DFT results

wz-GaN:Ca,Sn with 8.33% Ca and 8.33% Sn as percentages of all cation sites, stress-free, one quasi-random Ga40Ca4Sn4N48 cell / HSE06 (remark: not checked against measurements) / kt2 (electromechanical coupling): 3.1 %
wurtzite Al0.67Sc0.33N with oxygen substituted on 6.25% of anion sites and a compensating cation-vacancy concentration of 2.08% of cation sites, stress-free, one quasi-random Al31Sc16N45O3 cell / HSE06 (remark: the same calculation in r2SCAN+rVV10 missed its lab check) / kt2 (electromechanical coupling): 19.7 %
wz-ZnO:Na,Y with 8.33% Na and 8.33% Y as percentages of all cation sites, stress-free, one quasi-random Zn40Na4Y4O48 cell / LDA (remark: not checked against measurements) / kt2 (electromechanical coupling): 12.5 %
wz-AlN:Ca,Ti with 16.7% Ca and 16.7% Ti as percentages of all cation sites, (0001) film at +1% biaxial strain, one quasi-random Al32Ca8Ti8N48 cell / r2SCAN+rVV10 (remark: this method missed its lab check) / kt2 (electromechanical coupling): 10.1 %
wurtzite polymorph of ZnO with S substituting for 2.08 of every 100 anions, stress-free, Zn48O47S cell / LDA (remark: not checked against measurements) / kt2 (electromechanical coupling): 7.3 %
lanthanum-doped wurtzite Al0.67Sc0.33N (16.7% of cation sites), (0001) film at -3% biaxial strain, one quasi-random Al24Sc16La8N48 cell / LDA (remark: the same calculation in r2SCAN+rVV10 missed its lab check) / kt2 (electromechanical coupling): 8.2 %
wurtzite Al0.67Sc0.33N alloyed with Si at 4.17% of the metal sites and C at 4.17% of the non-metal sites, stress-free, one quasi-random Al30Sc16Si2C2N46 cell / r2SCAN+rVV10 (remark: this method missed its lab check) / kt2 (electromechanical coupling): 18.9 %
wz-AlN:Mg,V with 33.3% Mg and 16.7% V as percentages of all cation sites, stress-free, one quasi-random Al24Mg16V8N48 cell / r²SCAN (remark: the same calculation in r2SCAN+rVV10 missed its lab check; functionals disagree widely) / kt2 (electromechanical coupling): 13.9 %
wurtzite AlN alloyed with Mg at 2.08% of the metal sites and O at 2.08% of the non-metal sites, stress-free, one quasi-random Al47MgN47O cell / GGA-PBEsol (remark: the same calculation in r2SCAN+rVV10 missed its lab check) / kt2 (electromechanical coupling): 7.9 %
wz-GaN:Zn,Zr with 16.7% Zn and 16.7% Zr as percentages of all cation sites, (0001) film at 0% biaxial strain, one quasi-random Ga32Zn8Zr8N48 cell / GGA-PBEsol (remark: not checked against measurements) / kt2 (electromechanical coupling): 8.5 %
lanthanum-doped wurtzite AlN (33.3% of cation sites), (0001) film at +1% biaxial strain, one quasi-random Al32La16N48 cell / LDA (remark: the same calculation in r2SCAN+rVV10 missed its lab check) / kt2 (electromechanical coupling): 5.5 %
wz-AlN:Ca,Zr with 8.33% Ca and 8.33% Zr as percentages of all cation sites, stress-free, one quasi-random Al40Ca4Zr4N48 cell / GGA-PBEsol (remark: the same calculation in r2SCAN+rVV10 missed its lab check) / kt2 (electromechanical coupling): 10.7 %
wurtzite GaN with In on 16.7% of the cation sites, (0001) film at +3% biaxial strain, one quasi-random Ga40In8N48 cell / r2SCAN+rVV10 (remark: not checked against measurements) / kt2 (electromechanical coupling): 5.1 %
wurtzite AlN with Ca on 25% of the cation sites and Si on 25% of the cation sites, stress-free, one quasi-random Al24Ca12Si12N48 cell / HSE06 (remark: the same calculation in r2SCAN+rVV10 missed its lab check; functionals disagree widely) / kt2 (electromechanical coupling): 3.1 %
boron-doped wurtzite GaN (25% of cation sites), stress-free, one quasi-random Ga36B12N48 cell / r2SCAN+rVV10 (remark: not checked against measurements) / kt2 (electromechanical coupling): 0.0 %
GaN in the B4 (wurtzite) structure, (0001) film at +3% biaxial strain / r²SCAN (remark: not checked against measurements) / kt2 (electromechanical coupling): 3.4 %
wurtzite AlN with Sr on 12.5% of the cation sites and Ge on 12.5% of the cation sites, stress-free, one quasi-random Al36Sr6Ge6N48 cell / HSE06 (remark: the same calculation in r2SCAN+rVV10 missed its lab check) / kt2 (electromechanical coupling): 4.4 %
wz-AlN:Be,Sn with 16.7% Be and 16.7% Sn as percentages of all cation sites, stress-free, one quasi-random Al32Be8Sn8N48 cell / r2SCAN+rVV10 (remark: this method missed its lab check) / kt2 (electromechanical coupling): 5.6 %
wurtzite GaN with Sc on 16.7% of the cation sites, with the dopants confined to every second basal plane, stress-free, Ga40Sc8N48 cell / LDA (remark: not checked against measurements) / kt2 (electromechanical coupling): 3.5 %
wz-GaN:Zn,Si with 8.33% Zn and 8.33% Si as percentages of all cation sites, (0001) film at -2% biaxial strain, one quasi-random Ga40Zn4Si4N48 cell / r2SCAN+rVV10 (remark: not checked against measurements) / kt2 (electromechanical coupling): 0.7 %
wurtzite AlN with La on 16.7% of the cation sites, (0001) film at -3% biaxial strain, one quasi-random Al40La8N48 cell / r²SCAN (remark: the same calculation in r2SCAN+rVV10 missed its lab check) / kt2 (electromechanical coupling): 1.2 %
wurtzite Al0.67Sc0.33N with Hf on 6.25% of the cation sites and compensating vacancies on 2.08% of the cation sites, stress-free, one quasi-random Al28Sc16Hf3N48 cell / GGA-PBEsol (remark: the same calculation in r2SCAN+rVV10 missed its lab check) / kt2 (electromechanical coupling): 28.0 %
boron-doped wurtzite AlN (16.7% of cation sites), (0001) film at -1% biaxial strain, one quasi-random Al40B8N48 cell / r²SCAN (remark: the same calculation in r2SCAN+rVV10 missed its lab check; functionals disagree widely) / kt2 (electromechanical coupling): 0.9 %
calcium-doped wurtzite ZnO (25% of cation sites), (0001) film at 0% biaxial strain, one quasi-random Zn36Ca12O48 cell / GGA-PBEsol (remark: not checked against measurements) / kt2 (electromechanical coupling): 18.3 %
wurtzite AlN with Mg on 16.7% of the cation sites and Ti on 16.7% of the cation sites, (0001) film at -2% biaxial strain, one quasi-random Al32Mg8Ti8N48 cell / LDA (remark: the same calculation in r2SCAN+rVV10 missed its lab check) / kt2 (electromechanical coupling): 6.7 %
wz-AlN:In,La with 4.17% In and 4.17% La as percentages of all cation sites, stress-free, one quasi-random Al44In2La2N48 cell / HSE06 (remark: the same calculation in r2SCAN+rVV10 missed its lab check) / kt2 (electromechanical coupling): 6.5 %
wz-AlN:Be,Sn with 12.5% Be and 12.5% Sn as percentages of all cation sites, stress-free, one quasi-random Al36Be6Sn6N48 cell / LDA (remark: the same calculation in r2SCAN+rVV10 missed its lab check) / kt2 (electromechanical coupling): 8.0 %
wurtzite ZnO with uncompensated vacancies on 2.08% of the O sites, stress-free, Zn48O47 cell / r2SCAN+rVV10 (remark: not checked against measurements) / kt2 (electromechanical coupling): 7.9 %
yttrium-doped wurtzite AlN (16.7% of cation sites), (0001) film at -3% biaxial strain, one quasi-random Al40Y8N48 cell / LDA (remark: the same calculation in r2SCAN+rVV10 missed its lab check) / kt2 (electromechanical coupling): 4.6 %
wurtzite Al0.67Sc0.33N with Ca on 2.08% of the cation sites and Si on 2.08% of the cation sites, stress-free, one quasi-random Al30Sc16SiCaN48 cell / r2SCAN+rVV10 (remark: this method missed its lab check) / kt2 (electromechanical coupling): 21.0 %
wurtzite Al0.67Sc0.33N with Gd on 2.08% of the cation sites, stress-free, one quasi-random Al31Sc16GdN48 cell / LDA (remark: the same calculation in r2SCAN+rVV10 missed its lab check) / kt2 (electromechanical coupling): 26.5 %
gadolinium-doped wurtzite AlN (8.33% of cation sites), (0001) film at -2% biaxial strain, one quasi-random Al44Gd4N48 cell / r²SCAN (remark: the same calculation in r2SCAN+rVV10 missed its lab check) / kt2 (electromechanical coupling): 4.0 %